Computed values

When GeBi2Sb2Te7 (P-3m1) (-3% uniaxial strain along [11-20]) is calculated with rev-vdW-DF2, the strain energy is 5.293 meV/atom and the tension-positive uniaxial stress is -1.724 GPa. We ran DFT (PBE) on trigonal Al<sub>3</sub>P<sub>2</sub>As (#156) (-2.4% axial strain in the [0001] direction) and found that its strain energy is 5.457 meV/atom and its tension-positive uniaxial stress is -3.341 GPa. We ran MACE-MPA-0 (machine-learned potential) on HfTiO4 (I-4m2) (-0.8% biaxial strain in the (001) plane) and found that its strain energy is 1.409 meV/atom and its mean biaxial stress (tension positive) is -2.177 GPa. When monoclinic K<sub>4</sub>AgAuBi<sub>2</sub> (#12) ((100) biaxial strain, ε<sub>∥</sub> = +1%, ε<sub>⊥</sub> = 0) is calculated with SevenNet-0 (machine-learned potential), the strain energy is 0.640 meV/atom and the mean biaxial stress (tension positive) is 0.276 GPa. We ran rev-vdW-DF2 on h-boron nitride (#194) (-0.75% axial strain in the [0001] direction) and found that its strain energy is 0.138 meV/atom and its tension-positive uniaxial stress is -0.285 GPa. We ran rigid-ion Morse (force field) on tetragonal Sr<sub>2</sub>TiSnO<sub>6</sub> (#87) (ε<sub>biax</sub> = -3% in the (100) plane) (remark: doubtful) and found that its strain energy is 25.10 meV/atom and its mean biaxial stress (tension positive) is -11.02 GPa. We ran r2SCAN meta-GGA on orthorhombic Ga<sub>3</sub>PAs<sub>2</sub> (#44) (-2.25% axial strain in the [001] direction) and found that its strain energy is 3.184 meV/atom and its tension-positive uniaxial stress is -2.028 GPa. We ran DFT (PBE) on GaAl3N4 (R-3m) (+0.75% biaxial strain in the (11-20) plane) and found that its strain energy is 1.775 meV/atom and its mean biaxial stress (tension positive) is 4.463 GPa. When titanium dioxide (anatase) (-0.75% axial strain in the [001] direction) is calculated with DFT (PBE), the strain energy is 0.267 meV/atom and the tension-positive uniaxial stress is -0.799 GPa. We ran SevenNet-l3i5 (machine-learned potential) on rhombohedral ScTiC<sub>2</sub> (#166) (-1% axial strain in the [0001] direction) and found that its strain energy is 1.184 meV/atom and its tension-positive uniaxial stress is -3.325 GPa. When ilmenite cadmium metastannate (#148) ((0001) biaxial strain, ε<sub>∥</sub> = -1.5%, ε<sub>⊥</sub> = 0) is calculated with MACE-MPA-0 (machine-learned potential), the strain energy is 6.997 meV/atom and the mean biaxial stress (tension positive) is -5.722 GPa. We ran PET-OMat-S (machine-learned potential) on 27R-silicon carbide (#160) (ε<sub>biax</sub> = -1% in the (0001) plane) and found that its strain energy is 3.875 meV/atom and its mean biaxial stress (tension positive) is -6.052 GPa.